Computed values

r2SCAN meta-GGA predicts that SrAuN [C2/m] has a ΔHf of -0.60 eV/atom.